Task: estimate the PET-OMat-S (machine-learned potential) result for Ta2W3Ni (C2, monoclinic) (under 8 GPa pressure).
Answer: volume 15.7 Å³ per atom

Q: What does SevenNet-0+D3(BJ) (machine-learned potential) give for ordered AlTe0.5Se0.5 (P3m1, trigonal)?
A: The formation energy is -0.45 eV per atom.

Q: What does SevenNet-0 (machine-learned potential) give for half-Heusler TiPdGe?
A: The elastic Debye temperature is 173.7 K.

Task: estimate the Stillinger-Weber (force field) result for Cd3Hg2ZnTe6 (Cm, monoclinic) (+1.5% biaxial strain parallel to (001)).
Answer: volume 33.4 Å³ per atom

Task: estimate the MACE-MPA-0 (machine-learned potential) result for HfMo6P4 (P-6m2, hexagonal).
Answer: formation energy -0.64 eV per atom

Task: estimate the TPSS result for HgIn4P4Se (R3m).
Answer: hole mass (harmonic mean over directions) 0.115 m_e

Task: estimate the GLLB-SC result for Sr2AsF (R-3m, rhombohedral).
Answer: mean electron effective mass 0.37 electron masses

Task: estimate the MACE-MPA-0 (machine-learned potential) result for Pt2Ni2GeSi (P4mm).
Answer: lowest optical phonon at the zone centre (negative if imaginary) 71.18 cm⁻¹

Q: What does HSE06+D3 give for HfSn3S6Se2 (P3m1, trigonal) (+3% biaxial strain parallel to (10-10))?
A: The volume is 25.4 Å³ per atom.

Q: What does GGA-PBEsol give for ZrHfCu (P4/nmm)?
A: The formation energy is -0.15 eV per atom.

Q: What does AM05 give for NiCu2 (Cmmm, orthorhombic) (in the NiAu2 lattice)?
A: The density of states within about 0.2 eV of the Fermi level is 1.234 states/eV per atom.

Q: What does GGA-PBEsol give for CaSbO3 (R-3, rhombohedral)?
A: The median energy of the optical transitions is 5.692 eV.